Zn at the Σ13 (31-40)[0001] symmetric tilt grain boundary in hcp Ru (one solute atom per 0.83 nm²) was studied in DFT (r2SCAN) (remark: this method missed its lab check), where its segregation energy from a substitutional site in bulk Ru (negative if bound) (most stable site) equals -0.76 eV. interstitially incorporated Al in amorphous Y2Si2O7 (Fermi level at mid-gap) was studied in DFT (r2SCAN) (remark: not checked against measurements; a learned potential made the glass), where its most stable charge state equals 3 e. Within r²SCAN on HSE06 geometries, a missing N atom paired with interstitial H in aluminum nitride (charge +1, spin 1/2, about C1 symmetry, nucleus: Al with 1 H at 1.79 Å and 3 N at 1.84 to 1.85 Å, 3.43 Å from the atom with the most spin) (remark: this charge is never the stable one; the isotropic part lacks core polarization) is found to have an isotropic ²⁷Al hyperfine coupling a of 32.6 MHz and an axial ²⁷Al hyperfine coupling b (A∥ = a + 2b) of 4.11 MHz. an unsupported (10-10) nanosheet of 6 cation layers taken from the wurtzite polymorph of ZnO (P6_3mc) (2×1 cell, with 1 × (O replaced by 2 F) on each face per 34 Å² cell) was studied in r²SCAN+rVV10 (remark: not checked against measurements), where its change from the bulk in the spacing between cation layers 1 and 2 (counted from the surface, mean of both faces) equals 0.4 %, its change from the bulk in the spacing between cation layers 2 and 3 (counted from the surface, mean of both faces) equals -0.1 % and its change from the bulk in the spacing between cation layers 3 and 4 (counted from the surface, mean of both faces) equals 0.0 %. RhH(CO)2/RhAl(110) with mixed Al/Rh termination was studied in rev-vdW-DF2, where its net Bader charge on the adsorbate equals -0.97 e, its work function change on adsorption (one adsorbate per 1.01 nm²) equals 0.33 eV and its highest harmonic wavenumber of the adsorbate equals 2022 cm-1. Within r²SCAN+rVV10, O interstitial impurity inside a free-standing trigonal-prismatic (2H) MoTe2 monolayer (remark: such values missed their lab check) is found to have a transition level above valence band (+1/0) of -0.19 eV, a transition level below conduction band (+1/0) of 1.36 eV, a transition level relative to the vacuum level (+1/0) of -5.27 eV, a transition level above valence band (0/-1) of 1.35 eV, a transition level below conduction band (0/-1) of -0.18 eV and a transition level relative to the vacuum level (0/-1) of -3.73 eV. Within LAK on r²SCAN geometries, a Zn atom (bonded to 4 O; to 5 O without the defect; 2.59 Å from the defect) at an O vacancy holding one H (charge +1; as H on metal; the missing O was bonded to 1 In, 2 Ga and 1 Zn; nearest metals Ga at 1.8 Å, In at 2.0 Å, Ga at 2.5 Å, Zn at 2.6 Å and Ga at 3.7 Å) in amorphous In-Ga-Zn-O (In:Ga:Zn = 1:2:1) (remark: such values missed their lab check; a learned potential made the glass; the sign means little, as η is near 1) is found to have a quadrupole coupling C_Q of ⁶⁷Zn of 14.3 MHz. An O atom (bonded to 4 In; to 3 In without the defect; 3.56 Å from the defect) at interstitial H (charge -1; as H on metal; nearest metals In at 1.8 Å, In at 1.8 Å, In at 3.2 Å, In at 3.3 Å and In at 3.5 Å) in amorphous In-Ga-Zn-O (In:Ga:Zn = 10:1:1) was studied in HSE06 on r²SCAN geometries (remark: such values missed their lab check; a learned potential made the glass; usually not the lowest form at this charge; includes a lasting rearrangement of the glass), where its quadrupole coupling C_Q of ¹⁷O equals -3.94 MHz. Within transition-state theory on optB88-vdW//r²SCAN+rVV10, the reaction O-H* + MoF6 → O-MoF5* + HF at a full inhibitor layer of bis(dimethylamino)dimethylsilane (bound by SiMe2(NMe2)2 + H* → SiC4H12N* + C2H7N; 2.1 per nm²) on a-SiO2 (4.1 OH/nm²) (1.45 nm² cell, gas at 10 Pa) (remark: not checked against measurements; one patch of a glass that a learned potential made; the slab has a lower form; with estimated vibrations) is found to have a log10 of the net rate per site in s⁻¹, ignoring competing reactions (250 °C) of -6.1, a log10 of the net rate per site in s⁻¹, ignoring competing reactions (400 °C) of -4.9 and a log10 of the net rate per site in s⁻¹, ignoring competing reactions (550 °C) of -4.0. the aqueous complexation of [Cd(H2O)7]²⁺ by C6H5O7³⁻ yielding [Cd(C6H5O7)(H2O)5]⁻ plus 2 H2O (ligand, in any protonation state: citrate) was studied in PBE0-D3(BJ)/SMD//B3LYP-D4 with no outer waters (remark: the same calculation in ωB97M-V/SMD missed its lab check; the method's mean absolute error on like measurements is 8.8 log units), where its log10 of the binding constant at 25 °C equals 16.2. the unimolecular decomposition of COS(g) to CO(g) and S(g) was studied in CCSD(T)//ωB97X-D3(BJ) (remark: not checked against measurements), where its bond dissociation energy at 0 K equals 3.06 eV. Within scalar-relativistic r²SCAN, the O + O system (two neutral atoms in free space) (lowest electronic state found, head-on collision, by centre-of-mass energy) (remark: not checked against measurements) is found to have a distance of closest approach (at 1 eV) of 0.922 Å, a distance of closest approach (at 3 eV) of 0.894 Å, a distance of closest approach (at 10 eV) of 0.827 Å, a distance of closest approach (at 100 eV) of 0.568 Å, a distance of closest approach (at 300 eV) of 0.4153 Å and a distance of closest approach (at 1000 eV) of 0.2492 Å.